First-principles data

## monoclinic zinc germanium nitride (No. 14), (010) slab, top layer ZnGeN<sub>2</sub>, then ZnGeN<sub>2</sub>
DFT (r2SCAN) results
occupied surface-state energy referenced to the valence band top: 0.13 eV
directionally averaged tensile surface stress: -0.8 N/m

## triclinic BiMnO<sub>5</sub>As (No. 2), (100) slab, top layer BiO, then O
r2SCAN+U results
occupied surface-state energy referenced to the valence band top: 0.20 eV
directionally averaged tensile surface stress: 0.2 N/m

## Gd2Ti2O7 (Cmc21), (100) surface, ending in Gd2Ti2O7 over Gd2Ti2O7
DFT (r2SCAN) results
occupied surface-state energy referenced to the valence band top: 0.12 eV
directionally averaged tensile surface stress: 1.9 N/m

## monoclinic lanthanum disilicate (No. 12), (010) slab, top layer La, then 2 O
DFT (r2SCAN) results
occupied surface-state energy referenced to the valence band top: 0.17 eV
directionally averaged tensile surface stress: 1.2 N/m

## monoclinic C<sub>6</sub>H<sub>8</sub>Cl<sub>2</sub>CuN<sub>2</sub> (No. 12), (20-1) slab, top layer Cl, then 2 H
r2SCAN+rVV10 results
occupied surface-state energy referenced to the valence band top: 0.38 eV
directionally averaged tensile surface stress: 0.1 N/m

## BaCoTeO6 (C2), (001) surface, ending in half a plane of Ba over 3 O
r2SCAN+U results
occupied surface-state energy referenced to the valence band top: 0.11 eV
directionally averaged tensile surface stress: -0.5 N/m

## tetragonal ZrAlSbO<sub>6</sub> (No. 102), (110) slab, top layer 2 O, then O
DFT (r2SCAN) results
occupied surface-state energy referenced to the valence band top: 0.28 eV
onset of empty surface states below the bulk CB edge: 0.58 eV
directionally averaged tensile surface stress: 0.9 N/m

## delafossite copper gallium oxide (No. 166), (01-12) slab, top layer O, then CuGa
DFT (r2SCAN) results
occupied surface-state energy referenced to the valence band top: 0.16 eV
directionally averaged tensile surface stress: 1.6 N/m